Computed values

r2SCAN+rVV10 run on rock salt AlN with Zn on 6.25% of the cation sites and W on 2.08% of the cation sites, stress-free, one quasi-random Al44Zn3WN48 cell finished: effective coordination number of Al = 5.9, mean bond length of Al = 2.023 Å, effective coordination number of Zn = 5.9, mean bond length of Zn = 2.117 Å, effective coordination number of W = 5.8, mean bond length of W = 2.009 Å
r2SCAN+rVV10 run on (Al,Ti):HfO2, tetragonal P42/nmc, 12.5% Al plus 6.25% Ti cation-site substitution with compensating vacancies on 3.12% of O sites, stress-free, one quasi-random Hf26Al4Ti2O62 cell (remark: the tetragonal cell is distorted, and is tetragonal only on average) finished: effective coordination number of Al = 4.6, mean bond length of Al = 1.828 Å, effective coordination number of Hf = 6.5, mean bond length of Hf = 2.123 Å, effective coordination number of Ti = 4.8, mean bond length of Ti = 1.927 Å
r2SCAN+rVV10 run on Al0.75Sc0.25N in the sodium chloride structure with Be occupying 6.25% of the cation positions and 2.08% of the N positions left vacant to balance the charge, stress-free, one quasi-random Al33Sc12Be3N47 cell finished: effective coordination number of Al = 5.7, mean bond length of Al = 2.047 Å, effective coordination number of Sc = 5.8, mean bond length of Sc = 2.151 Å, effective coordination number of Be = 3.0, mean bond length of Be = 1.758 Å
r2SCAN+rVV10 run on zinc blende Al0.75Sc0.25N with O on 6.25% of the anion sites and compensating vacancies on 2.08% of the cation sites, stress-free, one quasi-random Al35Sc12N45O3 cell finished: effective coordination number of Al = 4.0, mean bond length of Al = 1.898 Å, effective coordination number of Sc = 4.0, mean bond length of Sc = 2.064 Å, effective coordination number of N = 3.8, mean bond length of N = 1.932 Å